{"compound": "FeSi-type AlPt", "system": "Sn_Pt, 1 in 16", "method": "hybrid DFT (HSE06)", "DOS within ~0.4 eV of EF [states/eV per atom]": 0.194}
{"compound": "IrRh", "space_group": "Pmmn", "system": "neutral Rh vacancy, 32-atom cell", "method": "hybrid DFT (HSE06)", "DOS within ~0.4 eV of EF [states/eV per atom]": 0.799}
{"compound": "monoclinic MoTa5", "space_group": "C2/m, monoclinic", "method": "DFT (PBEsol)", "DOS within ~0.4 eV of EF [states/eV per atom]": 1.106}
{"compound": "Sc6P3As2Sb", "space_group": "C2/m", "method": "hybrid DFT (HSE06)", "DOS within ~0.4 eV of EF [states/eV per atom]": 0.102}
{"compound": "trigonal In3AuNi2Y3", "space_group": "P31m, trigonal", "method": "r2SCAN+rVV10", "DOS within ~0.4 eV of EF [states/eV per atom]": 0.560}
{"compound": "hexagonal Ti5Ge3N", "space_group": "P63/mcm, hexagonal", "system": "S_N, 1 in 4", "method": "hybrid DFT (HSE06)", "remark": "doubtful: the average over energy may be far from the value at the Fermi level itself, and can even change the other way", "DOS within ~0.4 eV of EF [states/eV per atom]": 0.396}
{"compound": "Mg3Ir2RhSn3", "space_group": "P-62m", "method": "optB88-vdW", "DOS within ~0.4 eV of EF [states/eV per atom]": 0.436}
{"compound": "CuAl2-type FeGe2", "system": "Na_Ge, 1 in 16", "method": "DFT (PBEsol)", "DOS within ~0.4 eV of EF [states/eV per atom]": 0.545, "spin polarization near EF [%]": -27.98, "total magnetization of the cell [μB]": 9.153, "maximum atom-resolved spin moment [μB]": 1.376}
{"compound": "Au3InBi2", "space_group": "C2/m", "method": "hybrid DFT (HSE06)", "remark": "doubtful", "DOS within ~0.4 eV of EF [states/eV per atom]": 0.274}
{"compound": "hexagonal SnNi7", "space_group": "P-6m2, hexagonal", "system": "Au_Ni (site 1 of 3), 1 in 21", "method": "MS1", "DOS within ~0.4 eV of EF [states/eV per atom]": 0.675, "spin polarization near EF [%]": -42.99, "total magnetization of the cell [μB]": 12.17, "maximum atom-resolved spin moment [μB]": 0.955}
{"compound": "tetragonal Al7Cu", "space_group": "P4/mmm, tetragonal", "system": "Mn_Cu, 1 in 8", "method": "DFT (PBEsol)", "DOS within ~0.4 eV of EF [states/eV per atom]": 0.385, "maximum atom-resolved spin moment [μB]": 0.001}
{"compound": "L21 GaCo2Fe", "system": "Au_Co, 1 in 16", "method": "DFT (r2SCAN)", "DOS within ~0.4 eV of EF [states/eV per atom]": 0.345, "spin polarization near EF [%]": -0.79, "total magnetization of the cell [μB]": 42.32, "maximum atom-resolved spin moment [μB]": 3.022}
{"compound": "PtIn2", "space_group": "Fm-3m", "system": "Co substituting for Pt, 1 in 8", "method": "HSEsol", "DOS within ~0.4 eV of EF [states/eV per atom]": 0.362}
{"compound": "orthorhombic GeS", "space_group": "Amm2, orthorhombic", "system": "Ge_S (q = 0) (4-fold site), 24-atom cell", "method": "HISS", "DOS within ~0.4 eV of EF [states/eV per atom]": 0.142}
{"compound": "tetragonal ZnPt4Sc2Si3", "space_group": "P-4m2, tetragonal", "system": "Si_Pt (q = 0) (site 2 of 3), 30-atom cell", "method": "DFT (PBEsol)", "DOS within ~0.4 eV of EF [states/eV per atom]": 0.516}
{"compound": "Be6NiZn", "space_group": "R-3m", "system": "Al substituting for Be (next to 10 Be, 1 Ni and 3 Zn), 1 in 24", "method": "DFT (PBEsol)", "DOS within ~0.4 eV of EF [states/eV per atom]": 0.185}
{"compound": "monoclinic AgAu2Te4", "space_group": "C2/c, monoclinic", "method": "HISS", "DOS within ~0.4 eV of EF [states/eV per atom]": 0.338}
{"compound": "CaLaCo4P4", "space_group": "P4/mmm", "system": "neutral Ca vacancy, 40-atom cell", "method": "DFT (PBEsol)", "DOS within ~0.4 eV of EF [states/eV per atom]": 0.732, "spin polarization near EF [%]": 13.96, "total magnetization of the cell [μB]": 7.342, "maximum atom-resolved spin moment [μB]": 0.470}
{"compound": "trigonal AlTa2Zr2C3", "space_group": "P3m1, trigonal", "system": "Ge_C (site 4 of 6), 1 in 24", "method": "DFT (PBEsol)", "DOS within ~0.4 eV of EF [states/eV per atom]": 0.357}
{"compound": "rhombohedral ZrHf2C2", "space_group": "R-3m, rhombohedral", "system": "B_C, 1 in 14", "method": "DFT (r2SCAN)", "DOS within ~0.4 eV of EF [states/eV per atom]": 0.461}
{"compound": "ZrRh2Cu", "space_group": "P4/mmm", "system": "Pt substituting for Cu, 1 in 8", "method": "DFT (r2SCAN)", "remark": "doubtful", "DOS within ~0.4 eV of EF [states/eV per atom]": 0.783}
{"compound": "rhombohedral TiHf6C7", "space_group": "R-3m, rhombohedral", "method": "DFT (r2SCAN)", "DOS within ~0.4 eV of EF [states/eV per atom]": 0.129}
{"compound": "ε-Al8Fe5", "method": "hybrid DFT (HSE06)", "DOS within ~0.4 eV of EF [states/eV per atom]": 0.294, "spin polarization near EF [%]": -6.57, "maximum atom-resolved spin moment [μB]": 2.863}
{"compound": "hexagonal Mn5Si3", "space_group": "P63/mcm, hexagonal", "system": "Cu_Mn (15-fold site), 1 in 20", "method": "hybrid DFT (HSE06)", "DOS within ~0.4 eV of EF [states/eV per atom]": 0.326, "spin polarization near EF [%]": -38.68, "maximum atom-resolved spin moment [μB]": 3.796}
{"compound": "rhombohedral Al2NiSr", "space_group": "R-3m, rhombohedral", "system": "Ga_Al, 1 in 16", "method": "HISS", "DOS within ~0.4 eV of EF [states/eV per atom]": 0.530}
{"compound": "Zr2PtPdAl2", "space_group": "P-6m2", "system": "Au substituting for Pd, 1 in 6", "method": "r2SCAN+SOC", "DOS within ~0.4 eV of EF [states/eV per atom]": 0.613}
{"compound": "L12 Co3V", "system": "W_V, 1 in 8", "method": "DFT (r2SCAN)", "DOS within ~0.4 eV of EF [states/eV per atom]": 0.782}
{"compound": "rhombohedral NbTaTi2C3", "space_group": "R3m, rhombohedral", "system": "Ti_Ta (q = 0), 28-atom cell", "method": "hybrid DFT (HSE06)", "DOS within ~0.4 eV of EF [states/eV per atom]": 0.435}
{"compound": "hexagonal CuYP", "space_group": "P63/mmc, hexagonal", "method": "DFT (r2SCAN)", "DOS within ~0.4 eV of EF [states/eV per atom]": 0.438}
{"compound": "Sc3ZrGe2C2", "space_group": "P3m1", "system": "Ti substituting for Zr, 1 in 4", "method": "rev-vdW-DF2", "DOS within ~0.4 eV of EF [states/eV per atom]": 0.308}
{"compound": "monoclinic SnLa2CaN", "space_group": "P2/m, monoclinic", "system": "As_Sn, 1 in 6", "method": "SOGGA", "DOS within ~0.4 eV of EF [states/eV per atom]": 0.527}
{"compound": "tetragonal Al2Co", "space_group": "P4/mmm, tetragonal", "system": "V_Al (q = 0), 24-atom cell", "method": "BEEF-vdW", "DOS within ~0.4 eV of EF [states/eV per atom]": 0.464}